La-Pd-Zn-Sn compound La₂Pd₂ZnSn in Pmc2₁ by rev-vdW-DF2 → density of states within about 0.4 eV of the Fermi level 0.642 states/eV per atom
Mg-Co-Ga compound MgCo₅Ga₄ in P4/mmm, (110) surface plane, film thickness 6.1 Å by HSE06 (remark: doubtful) → work function 4.2 eV